Within r²SCAN+rVV10, S3SeTaTl3 [R3m] is found to have a pressure coefficient of the band gap dE_g/dP of -109 meV/GPa, a theoretical bandgap volume deformation potential αV of 2.96 eV, a theoretical V(∂Eg^dir/∂V) of 2.96 eV and an inverse volume compressibility of 27.1 GPa.
Mg2SiO4 [Cmc21] was studied in r2SCAN, where its pressure coefficient of the band gap dE_g/dP equals 55.6 meV/GPa, its theoretical bandgap volume deformation potential αV equals -10.5 eV, its theoretical V(∂Eg^dir/∂V) equals -10.5 eV and its inverse volume compressibility equals 189 GPa. Experimentally, Mg2SiO4 (forsterite, Pnma) has a bulk modulus of 128.2 GPa (adiabatic).
NiAu2InO6 [C2/c] was studied in r²SCAN+U, where its pressure coefficient of the band gap dE_g/dP equals 21.8 meV/GPa, its theoretical bandgap volume deformation potential αV equals -2.71 eV, its theoretical V(∂Eg^dir/∂V) equals -3.54 eV, its volume dependence of the magnetic moment, ∂ln m/∂ln V equals 1.36 and its inverse volume compressibility equals 124 GPa.
TlAl(SO4)2 [P-3m1] was studied in r2SCAN, where its pressure coefficient of the band gap dE_g/dP equals 186 meV/GPa, its theoretical bandgap volume deformation potential αV equals -6.40 eV, its theoretical V(∂Eg^dir/∂V) equals -6.40 eV and its inverse volume compressibility equals 34.5 GPa.
C14H12CdN4O5S2 [C2/c] was studied in r²SCAN+rVV10, where its pressure coefficient of the band gap dE_g/dP equals 7.1 meV/GPa, its theoretical bandgap volume deformation potential αV equals -0.11 eV and its inverse volume compressibility equals 15.6 GPa.
MgIn2O4 [Imma] was studied in r2SCAN, where its pressure coefficient of the band gap dE_g/dP equals 31.0 meV/GPa, its theoretical bandgap volume deformation potential αV equals -4.84 eV, its theoretical V(∂Eg^dir/∂V) equals -4.84 eV and its inverse volume compressibility equals 156 GPa.
Ca2STe [R-3m] was studied in r²SCAN+rVV10, where its pressure coefficient of the band gap dE_g/dP equals -63.8 meV/GPa, its theoretical bandgap volume deformation potential αV equals 3.23 eV, its theoretical V(∂Eg^dir/∂V) equals 1.88 eV and its inverse volume compressibility equals 50.6 GPa.
Within r2SCAN, Cl4GdLi [I41/a] is found to have a pressure coefficient of the band gap dE_g/dP of 66.1 meV/GPa, a theoretical bandgap volume deformation potential αV of -2.77 eV, a theoretical V(∂Eg^dir/∂V) of -2.81 eV, a volume dependence of the magnetic moment, ∂ln m/∂ln V of 0.01 and an inverse volume compressibility of 41.9 GPa.
C12H8O2N4 [C2/m] was studied in r²SCAN+rVV10, where its pressure coefficient of the band gap dE_g/dP equals -91.8 meV/GPa, its theoretical bandgap volume deformation potential αV equals 1.36 eV, its theoretical V(∂Eg^dir/∂V) equals 1.20 eV and its inverse volume compressibility equals 14.8 GPa.
Within r²SCAN+U, CrF4Tl [C2/c] is found to have a pressure coefficient of the band gap dE_g/dP of -9.7 meV/GPa, a theoretical bandgap volume deformation potential αV of 0.44 eV, a volume dependence of the magnetic moment, ∂ln m/∂ln V of 0.02 and an inverse volume compressibility of 45.2 GPa.
Within r²SCAN+rVV10, Al2As4CaSr2 [C2/m] is found to have a pressure coefficient of the band gap dE_g/dP of -47.1 meV/GPa, a theoretical bandgap volume deformation potential αV of 2.32 eV, a theoretical V(∂Eg^dir/∂V) of 2.21 eV and an inverse volume compressibility of 49.3 GPa.
La7O30Ta3W4 [P-1] was studied in r2SCAN, where its pressure coefficient of the band gap dE_g/dP equals 9.9 meV/GPa, its theoretical bandgap volume deformation potential αV equals -1.22 eV and its inverse volume compressibility equals 123 GPa.
Within r2SCAN, Ca2LiN4Tc [Pmn21] is found to have a pressure coefficient of the band gap dE_g/dP of 9.0 meV/GPa, a theoretical bandgap volume deformation potential αV of -0.57 eV, a theoretical V(∂Eg^dir/∂V) of -0.64 eV and an inverse volume compressibility of 63.7 GPa.
Bi2O2(SO3) [P1] was studied in r2SCAN, where its pressure coefficient of the band gap dE_g/dP equals -18.3 meV/GPa, its theoretical bandgap volume deformation potential αV equals 0.87 eV, its theoretical V(∂Eg^dir/∂V) equals -2.62 eV and its inverse volume compressibility equals 47.4 GPa.
Within r2SCAN, B12Mg [Fm-3m] is found to have a pressure coefficient of the band gap dE_g/dP of -5.7 meV/GPa, a theoretical bandgap volume deformation potential αV of 1.19 eV, a theoretical V(∂Eg^dir/∂V) of -0.12 eV and an inverse volume compressibility of 209 GPa.
Ruddlesden–Popper LaNaO4Ti was studied in r2SCAN, where its pressure coefficient of the band gap dE_g/dP equals 24.7 meV/GPa, its theoretical bandgap volume deformation potential αV equals -3.02 eV, its theoretical V(∂Eg^dir/∂V) equals -3.20 eV and its inverse volume compressibility equals 122 GPa.